Pd on C's site in C [Fd-3m] (charge -2, spin 1, about C3v symmetry, nucleus: C with 4 C at 1.47 to 1.56 Å, 2.66 Å from the atom with the most spin, mean of 3 alike) was studied in DD-PBE0 on HSE06 geometries, where its isotropic HFCC for ¹³C equals -5.49 MHz, its axial component b of the carbon-13 hyperfine tensor (A∥ = a + 2b) equals 0.47 MHz and its spin-up minus spin-down electron count in the atom's Voronoi cell equals -0.003 electrons.
A pair made of interstitial carbon and a magnesium dopant on a silicon site in 4H-SiC (4H polytype, charge -1, spin 1/2, on the quasi-cubic site of Si, about Cs symmetry, nucleus: C with 4 Si at 1.88 to 1.91 Å, 2.7 Å from the atom with the most spin, mean of 2 alike) was studied in PBEsol on HSE06 geometries, where its isotropic HFCC for ¹³C equals 54.7 MHz, its axial component b of the carbon-13 hyperfine tensor (A∥ = a + 2b) equals 4.47 MHz and its spin-up minus spin-down electron count in the atom's Voronoi cell equals 0.050 electrons.
Within PBEsol on HSE06 geometries, a pair made of a zirconium dopant on a hafnium site and a carbon dopant on an oxygen site in baddeleyite-type HfO2 (charge +1, spin 1/2, on the O site with 3 Hf at a mean 2.08 Å, about C1 symmetry, nucleus: C with 1 O at 1.45 Å, 1 Zr at 2.14 Å and 1 Hf at 2.21 Å, part of the defect and with the most spin) is found to have an isotropic HFCC for ¹³C of 71.6 MHz, an axial component b of the carbon-13 hyperfine tensor (A∥ = a + 2b) of 57.2 MHz and a spin-up minus spin-down electron count in the atom's Voronoi cell of 0.650 electrons.
Within HSE06, C on N's site next to Ge on Al's site in wurtzite AlN [P63mc] (charge +1, spin 1/2, about Cs symmetry, nucleus: C with 1 Ge at 1.89 Å and 3 Al at 1.97 to 2.10 Å, part of the defect and with the most spin) is found to have an isotropic HFCC for ¹³C of 28.1 MHz, an axial component b of the carbon-13 hyperfine tensor (A∥ = a + 2b) of 55.7 MHz, a spin-up minus spin-down electron count in the atom's Voronoi cell of 0.613 electrons, a PAW-sphere s spin population of the atom of 0.015 electrons and a PAW-sphere p spin population of the atom of 0.313 electrons.